r2SCAN meta-GGA run on Mn3SiC in Cmcm finished: maximum local magnetic moment = 2.42 μ_B, net magnetization = 1.58 T, magnitude of the spin polarization at the Fermi level = 37 %, energetic preference for ferromagnetism over the lowest-lying alternative ordering = 57 meV per magnetic atom
r2SCAN+rVV10 run on NiRh₄Bi₅ in P6̄m2 finished: magnetic moment per atom = 0.0 μB per atom
DFT-LDA run on LiFe₂Pd₃Al₆ in P3̄m1 finished: density ρ = 6.57 g/cm3, signed distance to the hull of all other phases (positive above) = 51 meV per atom, total DOS at the Fermi energy = 0.29 per eV per atom
r2SCAN+U run on MnAlZrO₅ in Cc finished: density ρ = 4.87 g/cm3, signed distance to the hull of all other phases (positive above) = 161 meV per atom
r2SCAN meta-GGA run on Ca₄Ga₅As in Cm finished: ΔEf = -0.7 eV atom⁻¹
r2SCAN+rVV10 run on LaVS₄ in P2₁/m finished: magnetic moment per atom = 0.0 μB per atom
r2SCAN meta-GGA run on PrZn₃WN₅ in Ima2 finished: density ρ = 7.44 g/cm3, signed distance to the hull of all other phases (positive above) = 13 meV per atom
r2SCAN meta-GGA run on Y₃CuTe₅ in Cm finished: calculated bandgap energy = 0.5 eV
r2SCAN meta-GGA run on Sr₃NiPt₅ in R3̄m finished: ΔEf = -0.8 eV atom⁻¹
r2SCAN meta-GGA run on Mg₂Ga₂Tc₂O₉ in P3̄c1 finished: density ρ = 5.69 g/cm3, E_coh per atom = 5.27 eV atom⁻¹
r2SCAN meta-GGA run on Ba₂MoSnAs₄ in P1̄ finished: density ρ = 5.67 g/cm3, signed distance to the hull of all other phases (positive above) = 210 meV per atom, E_coh per atom = 3.68 eV atom⁻¹, total DOS at the Fermi energy = 0.25 per eV per atom
r2SCAN+rVV10 run on CoS in F4̄3m finished: calculated lowest direct bandgap = 0.84 eV